First-principles data

When NH6PO4 [I-42d] is calculated with r2SCAN meta-GGA, the O 2p electron count per atom (filled states) is 5.0 and the barycentre of the filled part of the O 2p band referenced to the valence band edge E_v is -2.43 eV.

When Mn2RhS4 [C2/m, #12] is calculated with r2SCAN meta-GGA, the Mn 3d electron count per atom (filled states) is 5.3, the centre of gravity of the occupied Mn 3d states with respect to the Fermi energy is -3.34 eV, the Rh 4d electron count per atom (filled states) is 7.9, the centre of gravity of the occupied Rh 4d states with respect to the Fermi energy is -3.18 eV, the S 3p electron count per atom (filled states) is 4.7 and the centre of gravity of the occupied S 3p states with respect to the Fermi energy is -4.04 eV.

We ran r2SCAN meta-GGA on LaRh [Pnma] and found that its La 5d electron count per atom (filled states) is 2.1, its centre of gravity of the occupied La 5d states with respect to the Fermi energy is -2.12 eV, its La 4f electron count per atom (filled states) is 0.2, its centre of gravity of the occupied La 4f states with respect to the Fermi energy is -1.71 eV, its Rh 4d electron count per atom (filled states) is 8.4 and its centre of gravity of the occupied Rh 4d states with respect to the Fermi energy is -2.10 eV.

When Gd11Ni4In9 [Cmmm, #65] is calculated with r2SCAN meta-GGA, the Gd 5d electron count per atom (filled states) is 2.2, the centre of gravity of the occupied Gd 5d states with respect to the Fermi energy is -1.98 eV, the Gd 4f electron count per atom (filled states) is 7.0, the centre of gravity of the occupied Gd 4f states with respect to the Fermi energy is -5.37 eV, the Ni 3d electron count per atom (filled states) is 8.9 and the centre of gravity of the occupied Ni 3d states with respect to the Fermi energy is -1.88 eV.

We ran r²SCAN+U on AcBiCr2O6 [R3] and found that its Ac 6d electron count per atom (filled states) is 1.1, its barycentre of the filled part of the Ac 6d band referenced to the valence band edge E_v is -3.70 eV, its Ac 5f electron count per atom (filled states) is 0.4, its barycentre of the filled part of the Ac 5f band referenced to the valence band edge E_v is -3.39 eV, its O 2p electron count per atom (filled states) is 4.9 and its barycentre of the filled part of the O 2p band referenced to the valence band edge E_v is -3.17 eV.

When La3Ni2PtSn3 [P-62m, #189] is calculated with r2SCAN meta-GGA, the Pt 5d electron count per atom (filled states) is 8.9, the centre of gravity of the occupied Pt 5d states with respect to the Fermi energy is -3.93 eV, the Sn 5s electron count per atom (filled states) is 1.3, the centre of gravity of the occupied Sn 5s states with respect to the Fermi energy is -7.81 eV, the Sn 5p electron count per atom (filled states) is 2.7 and the centre of gravity of the occupied Sn 5p states with respect to the Fermi energy is -2.86 eV.

When C28H18N6 [P-1, #2] is calculated with r²SCAN+rVV10, the C 2p electron count per atom (filled states) is 2.7, the barycentre of the filled part of the C 2p band referenced to the valence band edge E_v is -5.56 eV, the H 1s electron count per atom (filled states) is 0.6, the barycentre of the filled part of the H 1s band referenced to the valence band edge E_v is -6.24 eV, the N 2p electron count per atom (filled states) is 3.6 and the barycentre of the filled part of the N 2p band referenced to the valence band edge E_v is -4.87 eV.

We ran r2SCAN meta-GGA on ScFe6In6 [Immm, #71] and found that its Sc 3d electron count per atom (filled states) is 2.0, its centre of gravity of the occupied Sc 3d states with respect to the Fermi energy is -1.60 eV, its Fe 3d electron count per atom (filled states) is 6.7, its centre of gravity of the occupied Fe 3d states with respect to the Fermi energy is -2.50 eV, its In 5s electron count per atom (filled states) is 1.2 and its centre of gravity of the occupied In 5s states with respect to the Fermi energy is -5.85 eV.

When NaBaNbSe4 [P2_1/m, #11] is calculated with r²SCAN+rVV10, the Ba 5p electron count per atom (filled states) is 6.0, the barycentre of the filled part of the Ba 5p band referenced to the valence band edge E_v is -12.57 eV, the Nb 4d electron count per atom (filled states) is 4.0, the Se 4p electron count per atom (filled states) is 4.8 and the barycentre of the filled part of the Se 4p band referenced to the valence band edge E_v is -1.77 eV.

When La2PdGa2 [C2/m, #12] is calculated with r2SCAN meta-GGA, the Ga 4s electron count per atom (filled states) is 1.2, the centre of gravity of the occupied Ga 4s states with respect to the Fermi energy is -6.09 eV, the Ga 4p electron count per atom (filled states) is 2.2 and the centre of gravity of the occupied Ga 4p states with respect to the Fermi energy is -1.65 eV.

When C6H8FNO2 [P212121] is calculated with r²SCAN+rVV10, the N 2p electron count per atom (filled states) is 3.8, the barycentre of the filled part of the N 2p band referenced to the valence band edge E_v is -3.39 eV, the F 2p electron count per atom (filled states) is 5.3 and the barycentre of the filled part of the F 2p band referenced to the valence band edge E_v is -4.82 eV.

When CuRu2O6 [C2] is calculated with r²SCAN+U, the Cu 3d electron count per atom (filled states) is 9.1, the centre of gravity of the occupied Cu 3d states with respect to the Fermi energy is -4.27 eV, the Ru 4d electron count per atom (filled states) is 5.7, the centre of gravity of the occupied Ru 4d states with respect to the Fermi energy is -4.46 eV, the O 2p electron count per atom (filled states) is 4.8 and the centre of gravity of the occupied O 2p states with respect to the Fermi energy is -4.24 eV.